{"compound": "SiO2/Si(111)", "system": "Si atom (bonded to 3 O at 1.62 to 1.64 Å and 1 Si at 2.45 Å; 1.3 Å from the defect's centre; 6.1 Å into the amorphous SiO2 from the interface) at an O vacancy (charge 0; 5.6 Å into the amorphous SiO2 from the interface) in a stack", "method": "HSE06 ΔSCF", "remark": "atoms' shifts narrowly missed their lab check; one small model of the interface; the frozen core made Si's shifts 12% too large in test molecules", "Si 2p core-level shift relative to the same atom in the defect-free structure [eV]": -0.73}